DFT results

| compound | case | theory | remark | result |
|---|---|---|---|---|
| 2×2 adatom structure of clean Ge(111) | reaction PH2C(CH3)3(g) → PH2* + C(CH3)3* (dissociative adsorption; PH2 goes to the Ge rest atom and C(CH3)3 to the Ge adatom) at an adatom and the nearest rest atom (bare Ge and bare Ge), 1.66 nm² slab cell | rev-vdW-DF2//r2SCAN+rVV10 | not checked against measurements | adsorption energy before reaction (negative if bound) -0.61 eV |
| α-cristobalite SiO2(101) with 4.9 single Si-OH groups per nm² | reaction O-H* + Sb(NMe2)3 → O-Sb(NMe2)2* + HNMe2 (first ligand exchange), 1.63 nm² slab cell | rev-vdW-DF2//r2SCAN+rVV10 | not checked against measurements | adsorption energy before reaction (negative if bound) -0.97 eV; reaction energy (from the separated reactants to the separated products) -1.10 eV; reaction energy (from the separated reactants to the adsorbed products, before desorption) -1.07 eV; desorption energy of the gaseous product -0.03 eV |